Computed values

rhombohedral cobalt aluminide in R-3m was studied in PBE, where its cell volume per atom equals 13.0 Å3/atom.